tetragonal Ba2ZnN2 (space group I4/mmm), p-type transport by r2SCAN with spin–orbit coupling (remark: The undoped crystal's own electrons and holes change the coefficient by 10 μV/K or more up to 10¹⁸ per cm³ at 600 K and up to 10¹⁹ at 900 K, and the second set's often at heavier doping and lower temperature too. Those values, of which some even have their sign reversed, hang on the gap, and on giving electrons and holes the same relaxation time. r2SCAN usually makes a gap too narrow. HSE06 gives these bands a gap of 1.21 eV) -> (PF/τ)_max (300 K, abs(S) ≥ 100 μV/K) 23 ×10¹⁰ W/(m K² s)
monoclinic Sr2Ge3O8 (space group C2/m), n-type conduction by HSE06 with spin–orbit coupling -> maximum power factor per unit relaxation time (PF/τ) at 300 K 2.6 ×10¹⁰ W/(m K² s), maximum power factor per unit relaxation time (PF/τ) at 600 K 7.2 ×10¹⁰ W/(m K² s), maximum power factor per unit relaxation time (PF/τ) at 900 K 13 ×10¹⁰ W/(m K² s)
Cs2LiAl3F12 (space group R-3m), electrons by HSE06 with spin–orbit coupling -> maximum power factor per unit relaxation time (PF/τ) at 300 K 3.0 ×10¹⁰ W/(m K² s), maximum power factor per unit relaxation time (PF/τ) at 600 K 8.2 ×10¹⁰ W/(m K² s), maximum power factor per unit relaxation time (PF/τ) at 900 K 15 ×10¹⁰ W/(m K² s)
monoclinic Ba3Si4P6 (space group P21/m), p-type transport by r2SCAN with spin–orbit coupling (remark: The undoped crystal's own electrons and holes change the coefficient by 10 μV/K or more up to 10¹⁹ per cm³ at 900 K, and the second set's often at heavier doping and lower temperature too. Those values hang on the gap, and on giving electrons and holes the same relaxation time. r2SCAN usually makes a gap too narrow. HSE06 gives these bands a gap of 1.08 eV) -> (PF/τ)_max (300 K, abs(S) ≥ 100 μV/K) 3.3 ×10¹⁰ W/(m K² s)
Sb2Se3 (space group R-3c), electrons by HSE06 with spin–orbit coupling -> maximum power factor per unit relaxation time (PF/τ) at 300 K 28 ×10¹⁰ W/(m K² s), maximum power factor per unit relaxation time (PF/τ) at 600 K 65 ×10¹⁰ W/(m K² s), maximum power factor per unit relaxation time (PF/τ) at 900 K 89 ×10¹⁰ W/(m K² s)
LaYO3 (space group Imma), electrons by HSE06 with spin–orbit coupling -> (PF/τ)_max (600 K, abs(S) ≥ 100 μV/K) 11 ×10¹⁰ W/(m K² s)
tetragonal BaMoO4 (barium molybdate) (space group I41/amd), p-type transport by r2SCAN with spin–orbit coupling -> maximum power factor per unit relaxation time (PF/τ) at 300 K 24 ×10¹⁰ W/(m K² s), maximum power factor per unit relaxation time (PF/τ) at 600 K 32 ×10¹⁰ W/(m K² s), maximum power factor per unit relaxation time (PF/τ) at 900 K 31 ×10¹⁰ W/(m K² s)
tetragonal SrZrO3 (space group I4/mcm), electrons by HSE06 with spin–orbit coupling -> maximum power factor per unit relaxation time (PF/τ) at 300 K 11 ×10¹⁰ W/(m K² s), maximum power factor per unit relaxation time (PF/τ) at 600 K 36 ×10¹⁰ W/(m K² s), maximum power factor per unit relaxation time (PF/τ) at 900 K 68 ×10¹⁰ W/(m K² s)
trigonal MgZn2P2 (space group P-3m1), n-type conduction by r2SCAN with spin–orbit coupling (remark: The undoped crystal's own electrons and holes change the coefficient by 10 μV/K or more up to 10¹⁸ per cm³ at 900 K, and the second set's often at heavier doping and lower temperature too. Those values hang on the gap, and on giving electrons and holes the same relaxation time. r2SCAN usually makes a gap too narrow. HSE06 gives these bands a gap of 1.22 eV) -> maximum power factor per unit relaxation time (PF/τ) at 300 K 19 ×10¹⁰ W/(m K² s), maximum power factor per unit relaxation time (PF/τ) at 600 K 56 ×10¹⁰ W/(m K² s), maximum power factor per unit relaxation time (PF/τ) at 900 K 99 ×10¹⁰ W/(m K² s)
triclinic C20H12FeN8Pt (space group P-1), n-type conduction by HSE06 with spin–orbit coupling (remark: The electrons are so heavy that they may hop rather than move in bands, which the calculation assumes) -> maximum power factor per unit relaxation time (PF/τ) at 300 K 2.4 ×10¹⁰ W/(m K² s), maximum power factor per unit relaxation time (PF/τ) at 600 K 1.5 ×10¹⁰ W/(m K² s), maximum power factor per unit relaxation time (PF/τ) at 900 K 1.2 ×10¹⁰ W/(m K² s)
tetragonal AgAuGa2Te4 (space group I-4), p-type transport by HSE06 with spin–orbit coupling -> maximum power factor per unit relaxation time (PF/τ) at 300 K 4.1 ×10¹⁰ W/(m K² s), maximum power factor per unit relaxation time (PF/τ) at 600 K 15 ×10¹⁰ W/(m K² s), maximum power factor per unit relaxation time (PF/τ) at 900 K 30 ×10¹⁰ W/(m K² s)
monoclinic AgAuTe4 (space group P2/c), n-type conduction by HSE06 with spin–orbit coupling -> (PF/τ)_max (300 K, abs(S) ≥ 100 μV/K) 4.3 ×10¹⁰ W/(m K² s), (PF/τ)_max (600 K, abs(S) ≥ 100 μV/K) 34 ×10¹⁰ W/(m K² s)